Computed values

vdW-DF2 predicts that BaLaZr2O5 in P4/mmm has a density of states N(E) averaged over approximately EF ± 0.2 eV of 0.251 states/eV per atom.
SCAN+rVV10 predicts that W5Mo in P-3m1, no. 164 has a density of states N(E) averaged over approximately EF ± 0.2 eV of 0.452 states/eV per atom.
HSE06 hybrid DFT predicts that Mn4Co3Ni in P4/mmm, no. 123 (remark: doubtful: the cell isn't fully relaxed) has a density of states N(E) averaged over approximately EF ± 0.2 eV of 0.396 states/eV per atom, a spin polarization near the Fermi level of -49.57 % and a largest local magnetic moment (spin contribution) of 3.813 μ_B.
LDA (VWN) gives Zr2S2SeTe in P3m1 (+0.5% biaxial strain in the (0001) plane) a density of states N(E) averaged over approximately EF ± 0.2 eV of 0.254 states/eV per atom.
TM gives ordered Sn0.25Si0.25Ge0.5 in R3m, no. 160 (1 GPa) a density of states N(E) averaged over approximately EF ± 0.2 eV of 0.066 states/eV per atom.
DFT-LDA gives Zr4CO3 in P2/m, no. 10 a density of states N(E) averaged over approximately EF ± 0.2 eV of 0.340 states/eV per atom.
r2SCAN meta-GGA predicts that HfAgGe in P-6m2, no. 187 has a density of states N(E) averaged over approximately EF ± 0.2 eV of 0.521 states/eV per atom, an orientationally averaged unscreened plasma frequency of 3.114 eV, an intraband plasma energy for polarisation parallel to the basal plane of 2.740 eV, a ħω_p,c of 3.752 eV, a ρ0λ averaged over transport directions of 20.00 10⁻¹⁶ Ω m² and a (ρλ)_ab of 27.99 10⁻¹⁶ Ω m².
r2SCAN meta-GGA gives HfSi in Cmcm, no. 63 (at the lattice parameters of TiSi) a density of states N(E) averaged over approximately EF ± 0.2 eV of 0.215 states/eV per atom, a mean Fermi speed of 6.176 10⁵ m/s, an orientationally averaged unscreened plasma frequency of 4.338 eV and a ρ0λ averaged over transport directions of 19.98 10⁻¹⁶ Ω m².
TM gives ordered TaW0.5Mo0.5C2 in Pmm2, no. 25 a density of states N(E) averaged over approximately EF ± 0.2 eV of 0.542 states/eV per atom.
HSE06 hybrid DFT gives LuAuSi in P63/mmc, no. 194 (at the lattice parameters of LaAuSi) a density of states N(E) averaged over approximately EF ± 0.2 eV of 0.387 states/eV per atom.
LDA (VWN) predicts that YCo2P2 in I4/mmm (-2.4% biaxial strain in the (100) plane) has a density of states N(E) averaged over approximately EF ± 0.2 eV of 0.587 states/eV per atom, a spin polarization near the Fermi level of -19.42 % and a largest local magnetic moment (spin contribution) of 0.561 μ_B.
DFT-LDA gives Hf3TaC2N2 in P4/mmm (on the lattice of Hf3ZrC2N2) a density of states N(E) averaged over approximately EF ± 0.2 eV of 0.294 states/eV per atom.
GGA-PBEsol gives Ir3Pb2Al in P4/mmm, no. 123 (at the lattice parameters of Ir3Ga2Al) a density of states N(E) averaged over approximately EF ± 0.2 eV of 0.764 states/eV per atom.
GGA-PBEsol predicts that Hf2ZrAl3 in Cmmm, no. 65 has a density of states N(E) averaged over approximately EF ± 0.2 eV of 0.743 states/eV per atom, a Voigt–Reuss–Hill shear modulus of 63.03 GPa, a Hill Young's modulus EH of 159.8 GPa, a ν_VRH of 0.268, a polycrystalline longitudinal elastic wave velocity vl of 5.001 km/s and a polycrystalline shear wave velocity of 2.817 km/s.
GGA-PBEsol predicts that Zr2Hf3Ir in R-3m, no. 166 has a density of states N(E) averaged over approximately EF ± 0.2 eV of 0.960 states/eV per atom, a Voigt–Reuss–Hill shear modulus of 60.07 GPa, a Hill Young's modulus EH of 156.8 GPa, a single-crystal elastic constant C11 of 198.5 GPa, a single-crystal elastic constant C12 of 74.86 GPa and a single-crystal elastic constant C13 of 107.5 GPa.
HSE06 hybrid DFT predicts that RuRh3 in P63/mmc, no. 194 has a density of states N(E) averaged over approximately EF ± 0.2 eV of 1.079 states/eV per atom.